First-principles data

clean Cu(111) surface, reaction Ru(tmm)(CO)3 → Ru(tmm)(CO)2* + CO* (Ru(tmm)(CO)3 = tricarbonyl(trimethylenemethane)ruthenium) at a full inhibitor layer of isopropanol (bound by iPrOH → C3H7O* + ½ H2; 3.4 per nm²), less one molecule per cell,, cell footprint 1.48 nm² / r2SCAN+rVV10 (remark: not checked against measurements; the inhibitors move aside, over an unknown barrier; the top may be a constrained point on the way into the layer) / E_TS relative to the separated reactants: -0.03 eV / increase in TS energy caused by the inhibitor, relative to the uninhibited surface, each at its best site: 0.59 eV